DFT results

Formula	Symmetry	System	Method	Remark	Largest single-site spin moment (m$_{max}$) [Bohr magnetons]
Zn$_{4}$CrGaO$_{7}$	P6$_{3}$/mmc, hexagonal	-	DFT-r2SCAN	-	3.000
Pb2NbTiO6	P4/mmm	+3% uniaxial strain along [110]	HSE03	doubtful: a missing or small moment may come from starting with too little spin, or none	0.002
PbRuO3	Pm-3m	-	DFT-HSE06	-	1.110
RuNbO$_{4}$	Cmmm, orthorhombic	-	DFT-HSE06	-	0.620